{"formula": "hydroxylated α-Al2O3(0001), with 15.3 bridging OH per nm²", "case": "surface O atom (bonded to H and 2 Al, and to In of the adsorbate; donating 2 H bonds to O; 0.2 Å above the adsorbate-free surface's top heavy atom) beside intact adsorbed In(acac)3, coverage 0.73 per nm²", "xc": "r2SCAN ΔSCF on r2SCAN+rVV10 geometries", "remark": "its lab check passed, but had no case like this", "O 1s core ionization energy (relative to the vacuum level of the surface with no adsorbate, calibrated using one experimental peak) [eV]": 536.11, "O 1s binding energy shift relative to the substrate peak [eV]": 1.87, "O 1s CLS in the initial-state approximation, relative to the substrate peak [eV]": 1.77, "final-state (screening) contribution to the O 1s binding energy shift from the substrate line [eV]": 0.10}
{"formula": "α-cristobalite SiO2(101) with 4.9 single silanols per nm²", "case": "surface O atom (bonded to H and Si, and to V of the adsorbate; 0.2 Å below the adsorbate-free surface's top heavy atom) beside the adsorbed product of the step O-VOCl2* + H → O-VOCl* + HCl (earlier: VOCl3 binds at O-H and loses Cl as HCl), coverage 0.61 per nm²", "xc": "HSE06 ΔSCF on r2SCAN+rVV10 geometries", "remark": "its lab check passed, but had no case like this; the product may have lower forms", "O 1s core ionization energy (relative to the vacuum level of the surface with no adsorbate, calibrated using one experimental peak) [eV]": 539.99, "O 1s binding energy shift relative to the substrate peak [eV]": 2.04}
{"formula": "bare Si(111), with adatoms and rest atoms (2×2)", "case": "O atom (bonded to C, and to Si of the surface) of intact adsorbed acetic acid, coverage 0.65 per nm²", "xc": "PBEsol ΔSCF on r2SCAN+rVV10 geometries", "remark": "the real surface's full reconstruction is left out; at best metastable, as a reacted form is lower; a bond of the surface opens", "O 1s core ionization energy (relative to the vacuum level of the surface with no adsorbate, calibrated using one experimental peak) [eV]": 536.26}
{"formula": "aminated m-HfO₂(001) with 3.8 bridging NH₂/nm² and 3.8 bridging OH/nm²", "case": "surface O atom (bonded to H and 2 Hf; accepting an H bond from O, donating an H bond to Cl; 0.3 Å below the adsorbate-free surface's top heavy atom) beside reacted HCl (split into Cl (on Hf) and H (on O)), coverage 0.95 per nm²", "xc": "PBEsol ΔSCF on r2SCAN+rVV10 geometries", "remark": "its lab check passed, but had no case like this; the surface is metastable, as it has a lower form; other products may be lower", "O 1s core ionization energy (relative to the vacuum level of the surface with no adsorbate, calibrated using one experimental peak) [eV]": 536.48, "O 1s binding energy shift relative to the substrate peak [eV]": 1.67}
{"formula": "hydroxylated (001) surface of anatase TiO₂ with 4.7 terminal OH groups per nm²", "case": "surface O atom (bonded to 2 Ti, and to Si of the adsorbate; 0.9 Å below the adsorbate-free surface's top heavy atom) beside intact adsorbed SiH2Cl2, coverage 0.78 per nm²", "xc": "PBEsol ΔSCF on r2SCAN+rVV10 geometries", "remark": "its lab check passed, but had no case like this; the real surface's full reconstruction is left out; partly dissociated, with a bond stretched by over 18%", "O 1s core ionization energy (relative to the vacuum level of the surface with no adsorbate, calibrated using one experimental peak) [eV]": 536.82, "O 1s binding energy shift relative to the substrate peak [eV]": 1.13}
{"formula": "hydroxylated (0001) slab of hexagonal La₂O₃ (OH coverage: 10.0 nm⁻²)", "case": "surface O atom (bonded to H and 3 La; 0.2 Å below the adsorbate-free surface's top heavy atom) beside reacted SiHCl3 (split into Cl2HSi (on O) and Cl (on La)), coverage 0.83 per nm²", "xc": "r2SCAN ΔSCF on r2SCAN+rVV10 geometries", "remark": "its lab check passed, but had no case like this; one of several forms of this termination; the surface is metastable, as it has a lower form; other products may be lower; a little less sure, as it converged slowly", "O 1s core ionization energy (relative to the vacuum level of the surface with no adsorbate, calibrated using one experimental peak) [eV]": 534.05}
{"formula": "hydroxylated (1̄11) surface of monoclinic ZrO₂ with 4.5 bridging OH groups per nm²", "case": "surface O atom (bonded to Zr, and to Zr of the adsorbate; 0.6 Å above the adsorbate-free surface's top heavy atom) beside the adsorbed product of the step (O)2Zr(NEtMe)2* + H2O → (O)2Zr(NEtMe)(OH)* + HNEtMe (earlier: Zr(NEtMe)4 binds at O-H and loses NEtMe as HNEtMe, then the grafted group loses NEtMe as HNEtMe to another O-H), coverage 0.75 per nm²", "xc": "HSE06 ΔSCF on r2SCAN+rVV10 geometries", "remark": "its lab check passed, but had no case like this; the product may have lower forms", "O 1s core ionization energy (relative to the vacuum level of the surface with no adsorbate, calibrated using one experimental peak) [eV]": 533.71, "O 1s binding energy shift relative to the substrate peak [eV]": -0.92}
{"formula": "hydroxylated wurtzite ZnO(0001), with 5.6 bridging OH per nm²", "case": "surface O atom (bonded to H and Zn, and to Sn of the adsorbate; donating an H bond to O; 0.5 Å above the adsorbate-free surface's top heavy atom) beside the adsorbed product of the step O-Sn(NMe2)3* + H2O → O-Sn(NMe2)2(OH)* + HNMe2 (earlier: Sn(NMe2)4 binds at O-H and loses NMe2 as HNMe2), coverage 0.92 per nm²", "xc": "r2SCAN ΔSCF on r2SCAN+rVV10 geometries", "remark": "its lab check passed, but had no case like this; the slab has an unscreened polarization field; the slab's own field lowers the top's lines by roughly 0.2 eV against the substrate's; the product may have lower forms", "O 1s core ionization energy (relative to the vacuum level of the surface with no adsorbate, calibrated using one experimental peak) [eV]": 534.57, "O 1s binding energy shift relative to the substrate peak [eV]": 1.29, "O 1s CLS in the initial-state approximation, relative to the substrate peak [eV]": 0.43}
{"formula": "Co(0001) (clean surface)", "case": "O atom (bonded to 2 H, and to Co of the surface) of intact adsorbed H2O, coverage 1.19 per nm²", "xc": "PBEsol ΔSCF on r2SCAN+rVV10 geometries", "O 1s BE (vs. E_F, one-point calibration to experiment) [eV]": 533.18}
{"formula": "orthorhombic Hf₀.₅Zr₀.₅O₂ sandwiched between two TiN(111) electrodes", "case": "O atom (bonded to 1 Zr at 2.02 Å and 3 Ti at 2.07 to 2.12 Å; 2.9 Å from the defect's centre; 1.1 Å outside the electrode's outer plane that the polarization points towards) at Cl on O's site (1.6 Å into the orthorhombic Hf0.5Zr0.5O2 from the electrode's outer plane that the polarization points towards) in a stack", "xc": "r2SCAN ΔSCF", "remark": "atoms' shifts narrowly missed their lab check; one small model of the interface; includes a wider rearrangement of the stack; atoms move off their sites; the stack's own moments are left out; the oxide's binding energies are probably too high", "Fermi-level-referenced O 1s binding energy (calibrated with one measured line) [eV]": 531.31}
{"formula": "hydroxylated rutile SnO2(110), with 4.7 terminal OH and 4.7 bridging OH per nm²", "case": "O atom (in C2F3O2; bonded to C, and to Sn of the surface) of the adsorbed product of the step OH* + CF3COOH → O2CCF3* + H2O, coverage 0.78 per nm²", "xc": "r2SCAN ΔSCF on r2SCAN+rVV10 geometries", "remark": "its lab check passed, but had no case like this; the product may have lower forms", "O 1s core ionization energy (relative to the vacuum level of the surface with no adsorbate, calibrated using one experimental peak) [eV]": 537.59, "O 1s binding energy shift relative to the substrate peak [eV]": 1.59, "O 1s CLS in the initial-state approximation, relative to the substrate peak [eV]": 0.46, "final-state (screening) contribution to the O 1s binding energy shift from the substrate line [eV]": 1.13}
{"formula": "Ge(100)-(2×1), with one OH and one H on each dimer, and every OH on the same side of the row", "case": "surface O atom (bonded to 2 H and Ge; donating an H bond to Br, donating an H bond to O; level with the adsorbate-free surface's top heavy atom) beside reacted HBr (split into Br (with no bond to the surface) and H (on O)), coverage 0.78 per nm²", "xc": "PBEsol ΔSCF on r2SCAN+rVV10 geometries", "remark": "its lab check passed, but had no case like this; other products may be lower", "O 1s core ionization energy (relative to the vacuum level of the surface with no adsorbate, calibrated using one experimental peak) [eV]": 537.95}
{"formula": "orthorhombic Hf₀.₅Zr₀.₅O₂ sandwiched between W(001) electrodes", "case": "O atom (bonded to 2 Zr at 2.13 to 2.31 Å and 2 Hf at 2.17 to 2.30 Å; 3.5 Å from the defect's centre; 4.1 Å into the orthorhombic Hf0.5Zr0.5O2 from the electrode's outer plane that the polarization points away from) at interstitial H (1.5 Å into the orthorhombic Hf0.5Zr0.5O2 from the electrode's outer plane that the polarization points away from) in a stack", "xc": "r2SCAN ΔSCF", "remark": "atoms' shifts narrowly missed their lab check; one small model of the interface; the oxide's binding energies are probably too high", "Fermi-level-referenced O 1s binding energy (calibrated with one measured line) [eV]": 531.03}
{"formula": "Cu(110) (clean surface)", "case": "O atom (in ClMoO2; bonded to Mo, and to Cu of the surface) of the adsorbed product of the step MoO2Cl2 → MoO2Cl* + Cl*, coverage 0.93 per nm²", "xc": "r2SCAN ΔSCF on r2SCAN+rVV10 geometries", "remark": "its lab check passed, but had no case like this; not fully relaxed in its magnetic state; the product may have lower forms", "O 1s BE (vs. E_F, one-point calibration to experiment) [eV]": 530.21}
{"formula": "bare β-Ga2O3(010)", "case": "O atom (bonded to Mo) of intact adsorbed MoO2Cl2, coverage 0.73 per nm²", "xc": "PBEsol ΔSCF on r2SCAN+rVV10 geometries", "remark": "its lab check passed, but had no case like this; the surface is metastable, as it has a lower form; at best metastable, as a reacted form is lower; less sure, as electrons probably drifted into a level that the hole pulls down", "O 1s core ionization energy (relative to the vacuum level of the surface with no adsorbate, calibrated using one experimental peak) [eV]": 536.94, "O 1s binding energy shift relative to the substrate peak [eV]": 0.52}